Computed values

Al6Ru [Cmcm, #63], substitutional Ge on the Ru site (Ge_Ru), 1-in-4 replacement by r²SCAN+rVV10 → substitution energy 4.37 eV
BaPdSr2 [Cmcm, #63], substitutional Hf on the Sr site (Hf_Sr), 1-in-12 replacement by r²SCAN → substitution energy 1.46 eV
GeLa2Rh3 [R-3m, #166], substitutional As on the Ge site (As_Ge), 1-in-4 replacement by r²SCAN → substitution energy -0.23 eV
Nb6Zn7 [R-3m, #166], substitutional W on the Nb site (W_Nb) (15-fold site), 1-in-24 replacement by HSE → substitution energy 0.76 eV